* stishovite (silicon(IV) oxide) [P42/mnm], (110) face, 15.0 Å thick film: RPBE (remark: doubtful: it includes the strain energy of another functional's geometry) surface energy γ 0.84 J/m² [measured: SiO2 (phase not stated): mean surface energy 0.287 J/m²]
* MgCd2ZnS2O2 [Amm2]: GGA-PBEsol m_e* 0.16 m₀
* Sc3In2N5 [I4/mmm]: GGA-PBEsol calculated minimum direct band gap 0.489 eV
* NiCrO4 (nickel(II) chromate) [C2/m], sheet, 2 monolayers: LDA electron work function 7.52 eV
* alpha-Ti [P63/mmc], neutral Ti vacancy, 36-atom cell, from the pure elements: r²SCAN energy of formation 2.34 eV [measured: Ti (P63/mmc): vacancy formation energy 1.27 eV]
* FeSb2 (iron diantimonide) [Pnnm], (010) face, 12.9 Å thick film: SevenNet-0 (machine-learned potential) surface energy γ 0.93 J/m²
* LaPd2In [P63/mmc], Sr substituting for La, 1 in 8: GGA-PBEsol energy of substitution 0.73 eV
* LuSc3Au4Sn4 [P-43m]: GGA-PBE bulk modulus B_0 88 GPa